With HSE06, we obtain for InAl3NSb3 [R3m] (remark: without LO-TO splitting) a highest Γ-point phonon frequency of 531 cm⁻¹.
Calculations on CsRbK4Te2H2 [I4/mmm] (-4.5% uniaxial strain along [110]) with r²SCAN (remark: without LO-TO splitting) yield a highest Γ-point phonon frequency of 863 cm⁻¹.
Calculations on Eu2BiSb2 (europium bismuth antimonide) [Immm] with PBEsol (remark: without LO-TO splitting) yield a highest Γ-point phonon frequency of 137 cm⁻¹.
Calculations on KAuO2 [Cmcm] (+0.75% biaxial strain in the (001) plane) with r²SCAN (remark: without LO-TO splitting) yield a highest Γ-point phonon frequency of 607 cm⁻¹.